First-principles data

bare Pt(111), S atom (bonded to H and C, and to Pt of the surface) of intact adsorbed EtSH, coverage 0.94 per nm² / r²SCAN+rVV10 / S–H bond length 1.35 Å / S–C bond length 1.84 Å / S–Pt bond length to the surface 2.27 Å / vertical distance above the highest heavy atom of the adsorbate-free surface 2.4 Å
amorphous oxide of In and Ga in the atomic ratio 1:1, Ga atom (bonded to 4 O; 3.45 Å from the defect) at an O vacancy holding one H (charge +1; as H on metal; the missing O was bonded to 2 In and 2 Ga; nearest metals Ga at 2.1 Å, In at 2.2 Å, Ga at 2.4 Å, In at 2.9 Å and In at 3.4 Å) / r2SCAN meta-GGA (remark: not checked against measurements; a learned potential made the glass; the structure isn't a minimum in HSE06; without the cell's charged background, about 0.2 eV higher per unit of positive charge; with the core hole its sign may differ) / Ga 1s BE shift (initial state only) vs. mean Ga BE of the defect-free film -0.16 eV / initial-state Ga 1s core-level binding energy shift relative to the same atom in the defect-free structure 0.15 eV
amorphous oxide of In and Zn in the atomic ratio 1:3, O atom (bonded to 1 In and 3 Zn; 3.16 Å from the defect) at an O vacancy holding one H (charge +1; as H on metal; the missing O was bonded to 2 In and 2 Zn; nearest metals Zn at 1.9 Å, Zn at 2.2 Å, In at 2.4 Å, In at 2.4 Å and Zn at 3.1 Å) / HSE06 on r²SCAN geometries (remark: such values missed their lab check; a learned potential made the glass) / nuclear quadrupole coupling constant C_Q of ¹⁷O 2.42 MHz
SnF4(001), reaction SnI3* + F* → Sn vacancy + SnFI3(g) at a top Sn atom (originally bonded to 6 F), 1.65 nm² cell / rev-vdW-DF2//r²SCAN+rVV10 (remark: not checked against measurements; a state may be metastable) / E<sub>des</sub> of the etch product 1.73 eV
cubic calcium fluoride, silver interstitial defect (Ag<sub>i</sub>), most stable configuration on the diffusion path / r2SCAN meta-GGA (remark: the supercell may bias an open shell's anisotropy; not checked against measurements) / one third of the trace of the isotropic elastic dipole tensor, Tr(P)/3, in the 0 charge state (positive if the defect expands the lattice) 13.7 eV
Si(111), with one H on each top Si atom, C atom (in C3H7O; bonded to 3 H and C; one of 2 alike) of reacted acetone (turned into C3H7O (with H from the slab, on Si)), coverage 0.87 per nm² / r²SCAN+rVV10 (remark: other products may be lower) / C–H bond length 1.09 Å / C-C bond distance 1.51 Å / vertical distance above the highest heavy atom of the adsorbate-free surface 3.4 Å
SiO<sub>2</sub>/Si(001), Si dangling bond (backed by three Si, a centre of the Pb family) near the interface, 0.9 Å into the Si from interface 1, total charge 0, reaction: Si-F + H2O → Si-OH + HF / r2SCAN meta-GGA (remark: one path at one site in one model; the reactants have a lower arrangement; not checked against measurements) / ΔE‡ (forward) 0.89 eV
gaseous Sc(vinyl)Cl2, name: dichloro(vinyl)scandium / G0W0@ωB97X-D3(BJ)//ωB97X-D3(BJ) (remark: not checked against measurements) / E<sub>B</sub> of occupied level 13 (numbered from the HOMO, degenerate levels grouped) 39.7 eV